Calculated properties

compound & system & theory & remark & length of the O–Si bond in the adsorbed state [Å] & longest silicon-iodine bond length in the adsorbate [Å] \\
\hline
SiI$_{2}$OCH$_{3}$ adsorbed on a silicon-terminated NbSi$_{2}$(10$\bar{1}$2) slab precovered with 11.7 oxygen atoms per nm² & surface cell area 1.53 nm² & rev-vdW-DF2 & the surface itself rearranges; the layer rearranges into a lower form than its reference; may include a further rebuilding of the surface & 1.78 & 2.69 \\